First-principles data

Compound; Symmetry; Functional; Electron effective mass [m0]
copper palladium chloride (CuPdCl6); C2/m; r²SCAN+rVV10; 4.80
MgCu2P4; Fddd; r2SCAN; 0.20